Calculated properties

Crystal; Space group; System; Functional; Remark; Result
PbS; Fm-3m; coherent twin boundary through the cations on (111), repeated every 31 Å; HSE06 on r2SCAN geometries; not checked against measurements; calculated energy gap Eg of the pristine crystal (no fault) 0.871 eV
H interstitial near the amorphous ZrO2/amorphous Al2O3 interface; -; 5.8 Å into the amorphous ZrO2 from interface 2, bonded to 1 O at charge +1, bonded to 2 Zr at charge -1; r²SCAN; "one site in one model; the glass itself may hold the carrier; the same calculation in HSE06 missed its lab check"; (+1/-1) charge transition level above the VBM of amorphous ZrO2 3.15 eV